Compound; Symmetry; Theory; Result
Zr₅Sn₃S; P6₃/mcm; r²SCAN; electronic density of states N(EF) with SO coupling 0.39 per eV per atom
Hf₂RuZn; P4/mmm; r²SCAN; "electronic density of states N(EF) with SO coupling 0.29 per eV per atom; cohesion energy calculated with SO coupling 5.40 eV atom⁻¹"